When GaSb (F-43m) with Mg replacing 1.56% of the Ga atoms (2.7×10²⁰ cm⁻³) (non-SOC calculation, ordered array of charge-neutral dopants, undoped r2SCAN+rVV10 cell parameters) is calculated with r2SCAN meta-GGA (remark: not checked against measurements), the hole–dopant coupling strength (RMS matrix element × cell volume, Δk = 0.45 Å⁻¹, 0.22 eV from the VBM) is 42 eV Å³.

We ran HSE06 on r2SCAN geometries on GaAs (F-43m) with Hg replacing 3.12% of the Ga atoms (6.9×10²⁰ cm⁻³) (neutral dopants on a regular lattice, r2SCAN cell of the dopant-free crystal, SOC off) (remark: not checked against measurements) and found that its hole–dopant coupling strength (RMS matrix element × cell volume, Δk = 0.55 Å⁻¹, 0.27 eV from the VBM) is 110 eV Å³.

When crystalline SiGe (F-43m) containing 6.25 Be_Si impurities per hundred Si sites (1.5×10²¹ cm⁻³) (non-SOC calculation, ordered alloy host at its undoped r2SCAN lattice constants, periodic neutral impurity array) is calculated with LAK on r2SCAN geometries (remark: not checked against measurements), the hole–dopant coupling strength (RMS matrix element × cell volume, Δk = 0.80 Å⁻¹, 0.36 eV from the VBM) is 120 eV Å³.

We ran LAK on r2SCAN geometries on GaSb (F-43m) with Si replacing 1.56% of the Sb atoms (2.7×10²⁰ cm⁻³) (non-SOC calculation, ordered array of charge-neutral dopants, undoped r2SCAN+rVV10 cell parameters) (remark: not checked against measurements) and found that its hole–dopant coupling strength (RMS matrix element × cell volume, Δk = 0.45 Å⁻¹, 0.22 eV from the VBM) is 24 eV Å³.

When GaSb (F-43m) with Zn replacing 1.56% of the Ga atoms (2.7×10²⁰ cm⁻³) (non-SOC calculation, ordered array of charge-neutral dopants, undoped r2SCAN+rVV10 cell parameters) is calculated with r2SCAN meta-GGA (remark: not checked against measurements), the hole–dopant coupling strength (RMS matrix element × cell volume, Δk = 0.45 Å⁻¹, 0.22 eV from the VBM) is 44 eV Å³.

When 3C-SiC (F-43m) with Be on 6.25% of the Si sites (3.0×10²¹ cm⁻³) (periodic array of neutral dopants, at the undoped r2SCAN lattice, site symmetry -43m, no spin-orbit coupling) is calculated with TASK on r2SCAN geometries (remark: not checked against measurements; another form is close in energy, and other methods may prefer it), the hole–dopant coupling strength (RMS matrix element × cell volume, Δk = 1.02 Å⁻¹, 0.17 eV from the VBM) is 72 eV Å³.

When crystalline ZnSe (F-43m) containing 6.25 Na_Zn impurities per hundred Zn sites (1.4×10²¹ cm⁻³) (neutral dopants on a regular lattice, r2SCAN cell of the dopant-free crystal, SOC off) is calculated with LAK on r2SCAN geometries (remark: not checked against measurements), the hole–dopant coupling strength (RMS matrix element × cell volume, Δk = 0.78 Å⁻¹, 0.21 eV from the VBM) is 51 eV Å³.